Computed values

r2SCAN+rVV10 run on eta2-CuAl in C2/m, (40-1) surface finished: surface energy γ = 1.7 J m-2
r²SCAN run on ZnBa2N2(211) in I4/mmm finished: surface energy γ = 0.5 J m-2
r²SCAN run on NdHfSbO6 in P312, (2-1-12) surface finished: surface energy γ = 1.2 J m-2
r²SCAN run on Mg2Ni3Si in R-3m, (20-25) surface, no spin finished: surface energy γ = 2.0 J m-2
r²SCAN run on HgGa4As4Se in R3m, (0001) surface (remark: may be polar) finished: surface energy γ = 0.7 J m-2
r2SCAN+rVV10 run on Sc5GeTe4(01-15) in R-3m finished: surface energy γ = 1.0 J m-2
r²SCAN run on Al2V5C3(0001) in R-3m finished: surface energy γ = 2.4 J m-2
r²SCAN run on Ba2SiO4 in Pnma, (021) surface finished: surface energy γ = 0.6 J m-2
r²SCAN run on AlFe4Si3(101) in P4/mmm, nonmagnetic calculation finished: surface energy γ = 2.9 J m-2
r²SCAN run on IrTi(112) in P4/mmm finished: surface energy γ = 2.1 J m-2
r²SCAN run on W2Mo in Fmmm, (117) surface finished: surface energy γ = 3.6 J m-2
r²SCAN run on ceria (CeO2) in Fm-3m, (111) surface plane finished: surface energy γ = 0.9 J m-2; vs expt.: CeO2 (Fm-3m): mean surface energy = 0.86 J/m² (surface enthalpy, hydrated surface, averaged over facets, calorimetry on nanoparticles)
r2SCAN+rVV10 run on O3-ScNaO2(10-17) finished: surface energy γ = 1.2 J m-2
r2SCAN+rVV10 run on La3Si2O(101) in Cmmm finished: surface energy γ = 0.8 J m-2
r²SCAN run on AcCs3F6(10-2) in P2_1/c finished: surface energy γ = 0.2 J m-2
r2SCAN+rVV10 run on Sn3K4Se8(010) in Ccce finished: surface energy γ = 0.3 J m-2